Calculated properties

Calculations on melt-quenched amorphous As49Se51 with r2SCAN+rVV10 (remark: a learned potential made the glass; this method failed its lab check; its conductivities tend to be low) yield a κAF at 300 K of 0.153 W/mK and a coefficient of thermal diffusivity at 300 K of 0.111 mm²/s.
With r2SCAN+rVV10, we obtain for melt-quenched amorphous Si0.94Zr0.06OxNy (N/(N+O) = 0.93) (remark: a learned potential made the glass; this method failed its lab check; its conductivities tend to be low) a κAF at 300 K of 1.35 W/mK and a coefficient of thermal diffusivity at 300 K of 0.649 mm²/s.